DFT results

| crystal | space group | theory | remark | energy of formation [eV/atom] |
|---|---|---|---|---|
| Te3Ti2 | C2/m | TM | doubtful: it includes the strain energy of another functional's geometry | -0.75 |
| NbPt5V4 | P4/mmm | hybrid DFT (HSE06) | doubtful: it includes the strain energy of another functional's geometry | -0.67 |
| GeO4Sr2 | P21/c | SCAN+rVV10 | doubtful: it includes the strain energy of another functional's geometry | -2.84 |
| Ga2InS4 | Pm | DFT (LDA) | doubtful: it includes the strain energy of another functional's geometry | -0.68 |